{"formula": "HfZrSn", "sg": "P4/nmm", "xc": "PBEsol", "DOS within ~0.2 eV of E_F [states/eV per atom]": 0.706}
{"formula": "rock-salt InAs", "sg": "Fm-3m", "case": "+1% biaxial strain in the (001) plane", "xc": "PBEsol", "DOS within ~0.2 eV of E_F [states/eV per atom]": 0.577, "avg. Fermi velocity v_F [10⁵ m/s]": 8.351, "energy difference ΔE with respect to the unstrained lattice [meV/atom]": 2.484, "mean in-plane stress σ_∥ (positive = tensile) [GPa]": 1.626}
{"formula": "ZnCd2SSe2", "sg": "P3m1", "xc": "PBEsol", "DOS within ~0.2 eV of E_F [states/eV per atom]": 0.264}
{"formula": "Nb2TaMo", "sg": "C2/m", "xc": "SG4", "DOS within ~0.2 eV of E_F [states/eV per atom]": 1.124, "avg. Fermi velocity v_F [10⁵ m/s]": 5.382}
{"formula": "MnCo2In", "sg": "Fm-3m", "xc": "PBEsol", "DOS within ~0.2 eV of E_F [states/eV per atom]": 0.813, "avg. Fermi velocity v_F [10⁵ m/s]": 1.954, "degree of spin polarisation around E_F [%]": 34.68, "shear modulus (VRH average) [GPa]": 70.86, "polycrystalline Young's modulus (Hill) [GPa]": 188.1, "elastic modulus C11 [GPa]": 228.9}
{"formula": "PtCd5", "sg": "P-62m", "xc": "optB88-vdW", "DOS within ~0.2 eV of E_F [states/eV per atom]": 0.288}
{"formula": "Ti2N", "sg": "P-3m1", "case": "on the lattice of Hf2N", "xc": "WC", "DOS within ~0.2 eV of E_F [states/eV per atom]": 1.015, "avg. Fermi velocity v_F [10⁵ m/s]": 1.985}
{"formula": "TiCuPt", "sg": "P63/mmc", "xc": "WC+SOC", "DOS within ~0.2 eV of E_F [states/eV per atom]": 0.753}
{"formula": "titanium (Ti)", "sg": "P6/mmm", "case": "+1.5% uniaxial strain along [0001], other dimensions held", "xc": "LDA", "DOS within ~0.2 eV of E_F [states/eV per atom]": 1.054, "avg. Fermi velocity v_F [10⁵ m/s]": 2.285, "energy difference ΔE with respect to the unstrained lattice [meV/atom]": 2.780, "axial stress under uniaxial loading (tensile positive) [GPa]": 3.797}
{"formula": "Cu3Al5", "sg": "P-6m2", "case": "on the lattice of Ag3Al5", "xc": "rSCAN", "DOS within ~0.2 eV of E_F [states/eV per atom]": 0.325}
{"formula": "Ti2TaBi", "sg": "P4/mmm", "xc": "TM", "DOS within ~0.2 eV of E_F [states/eV per atom]": 0.778, "avg. Fermi velocity v_F [10⁵ m/s]": 3.291}
{"formula": "HfRhPtMg", "sg": "I-4m2", "xc": "optB86b-vdW", "DOS within ~0.2 eV of E_F [states/eV per atom]": 0.356, "avg. Fermi velocity v_F [10⁵ m/s]": 5.996}
{"formula": "ZnNi2In", "sg": "P4/mmm", "xc": "r2SCAN", "DOS within ~0.2 eV of E_F [states/eV per atom]": 0.548, "avg. Fermi velocity v_F [10⁵ m/s]": 4.841, "shear modulus (VRH average) [GPa]": 49.67, "polycrystalline Young's modulus (Hill) [GPa]": 134.1, "Voigt-Reuss-Hill Poisson ratio ν_VRH": 0.350, "longitudinal sound speed in the polycrystalline material [km s⁻¹]": 4.832}
{"formula": "MnFe2", "sg": "Cmcm", "case": "+2.4% biaxial strain in the (100) plane", "xc": "HSE06", "DOS within ~0.2 eV of E_F [states/eV per atom]": 0.766, "energy difference ΔE with respect to the unstrained lattice [meV/atom]": 23.39, "mean in-plane stress σ_∥ (positive = tensile) [GPa]": 14.90}
{"formula": "NiCoSi2", "sg": "P21", "case": "on the lattice of IrCoSi2", "xc": "mBEEF", "DOS within ~0.2 eV of E_F [states/eV per atom]": 0.443}
{"formula": "Ga5N4As", "sg": "I-4m2", "case": "on the lattice of Al5N4As", "xc": "N12", "DOS within ~0.2 eV of E_F [states/eV per atom]": 0.092}